- TlPb₂YCl₈ in P2/m: r²SCAN+rVV10 electric field gradient (EFG) V_zz at thallium nuclei 6.76 ×10²¹ V/m², electric field gradient asymmetry η at the thallium nucleus 0.05, electric field gradient (EFG) V_zz at lead nuclei -10.3 ×10²¹ V/m², electric field gradient asymmetry η at the lead nucleus 0.80, electric field gradient (EFG) V_zz at yttrium nuclei 1.95 ×10²¹ V/m², electric field gradient asymmetry η at the yttrium nucleus 0.30
- Sc₃AlGe₂ in Immm: r2SCAN meta-GGA density of states at the Fermi energy 0.57 per eV per atom
- Rb₂PbNp₂Se₆ in C2/m: r²SCAN+rVV10 separation of the two highest valence bands in the VBM spin channel 0.10 eV
- Ag₈GeTe₆ in P1: r²SCAN+rVV10 cell volume per atom 25.6 Å³ per atom